Calculated properties

crystal, case, theory, remark, result
(101) surface of α-cristobalite SiO2 with 4.9 Q³ silanols per nm², "reaction In-O-H* + ZrCl4 → In-O-ZrCl3* + HCl (next cycle's ligand exchange; following O-H* + InMe3 → O-InMe2* + CH4 and then O-InMe2* + H2O → O-InMe(OH)* + CH4 and then O-InMe(OH)* + H2O → O-In(OH)2* + CH4; the grafted In is bonded to one O and one OH of the surface), slab area 1.63 nm² per cell", HSE06-D3(BJ)//r2SCAN+rVV10, r2SCAN+rVV10 missed its lab check on barriers; a lower path may exist; the starting surface has a lower form, "activation energy E_a measured from the adsorbed state 1.20 eV; transition state energy E_TS referenced to the non-interacting reactants -0.87 eV; reverse activation energy relative to the adsorbed products 0.03 eV; overall barrier for reaction and desorption, taken as the largest uphill energy difference from any earlier to any later state 1.48 eV"
Ta(110) with 0.8 F/nm² on the terrace, "etch step *TaF2 + *F → TaF3(g) (the Ta is an adatom, and takes F from the terrace), 1.23 nm^2 surface supercell", RPBE//r2SCAN+rVV10, not checked against measurements, reaction barrier 0.87 eV; reverse barrier from an intermediate 0.42 eV
bare (10-10) surface of wurtzite ZnO, "etch step *ZnCl + HCl(g) → *ZnCl-Cl + H (on 1 O), where Cl is shared with Zn (HCl splitting its H-Cl bond; once the site has reacted with 1 HCl), supercell cross-section 1.34 nm²", r2SCAN+rVV10, not checked against measurements; no saddle was found, reaction barrier relative to the initial structure of the pathway 0.00 eV
adatom-reconstructed clean Si(111)-2×2, "reaction GeH3SiH3(g) → GeH3* + SiH3* (dissociative adsorption; GeH3 goes to the Si adatom and SiH3 to the Si rest atom) at an adatom and the nearest rest atom (bare Si and bare Si), periodic surface cell, 1.54 nm²", HSE06-D3(BJ)//r2SCAN+rVV10, r2SCAN+rVV10 missed its lab check on barriers, E_a from the adsorbed state 0.45 eV; relative energy of the transition state (zero = separated reactants) -0.10 eV; reverse activation barrier E_a(rev) 2.35 eV; max(E_j − E_i) over all states i and later states j of the reaction path 0.45 eV
amorphous phase of As2Se3, "reaction Se-Se + H2 → Se-H + H-Se of one molecule with one Se-Se bond, bond with min. E_TS among those tested", r2SCAN+rVV10, "barely checked against measurements; a learned potential made the glass; probably about 0.2 eV too low, to judge by coupled cluster on molecules", barrier height from the molecule's lowest-energy configuration adjacent to the bond 1.27 eV
amorphous Al2O3 (7.2 F nm⁻²), "ligand transfer F* + SiCl(CH3)3 → Cl* + SiF(CH3)3, which hands Cl to a top Al atom (originally bonded to 2 O and 2 F), 1.11 nm^2 surface supercell", rev-vdW-DF2//r2SCAN+rVV10, "r2SCAN+rVV10 missed its lab check on barriers; one patch of a glass that a learned potential made; the barrier may be largely the molecule's release from another site; the surface is metastable, as it has a lower form", E_a from the adsorbed state 0.98 eV; apparent activation barrier relative to the separated reactants 0.20 eV; reverse activation energy from the adsorbed products 0.66 eV
"Cl/NH-terminated β-Si3N4(0001) (6.0 Cl/nm², 6.0 NH/nm²)", "etch step (*N)2(*NH)SiCl + HF(g) + HF(g) → (*N)2SiClF + *NH2 + HF(g) (HF breaking the Si-N back bond (to *NH), with a second HF as the proton's relay), supercell cross-section 1.50 nm²", r2SCAN+rVV10, this method missed its lab check on barriers; a higher saddle may lie on the way; the path runs on past a lower adduct, "E_a (from the adsorbed state) 1.64 eV; transition state energy E_TS referenced to the free reactants 1.05 eV; reverse barrier from an intermediate 0.90 eV; overall reaction barrier, taken as the greatest climb from any state to a later one on the energy profile including desorption 1.88 eV"
"a-Si2N2O with coverages of 1.7 nm⁻² for NH2, 3.4 nm⁻² for OH and 3.4 nm⁻² for NH", "etch step (*NH)(*O)SiF2 + HF(g) + HF(g) → (*NH)SiF3 + *OH + HF(g) (HF breaking the Si-O back bond, with a second HF as the proton's relay; once the site has reacted with 1 HF), the Si atom with initial neighbours F 1.58 Å, F 1.60 Å, O 1.62 Å, N 1.68 Å, cleaving its 1.62 Å bond, 1.18 nm² slab cell", RPBE//r2SCAN+rVV10, "r2SCAN+rVV10 missed its lab check on barriers; a higher saddle may lie on the way; a proton is already shared or passed in the adsorbed state; its edge-sharing tetrahedra may be unusually reactive; one patch of a glass that a learned potential made; one site of one small amorphous model; the saddle covers only a later part of the step; the surface is metastable, as it has a lower form", E_a (from the adsorbed state) 1.94 eV